Computed values

Compound, Space group, Method, Surface energy [J m-2], Workfunction ϕ [eV]
Ni2Rh, Cmcm, "r2SCAN, for its lowest face", 2.04, 4.91
SiW, P4/nmm, "r2SCAN, for its lowest face", 2.47, 4.52